Simulation summary

Compound	Space group	Functional	N(E) within ~0.4 eV of EF [states/eV per atom]	Shear modulus (VRH average) [GPa]	E_VRH [GPa]	νH	Polycrystalline longitudinal sound velocity [km s⁻¹]	Transverse elastic wave velocity in the polycrystal [km s⁻¹]
HfIr2W2Zr	Imm2	r²SCAN	0.797	97.68	259.0	0.326	4.826	2.454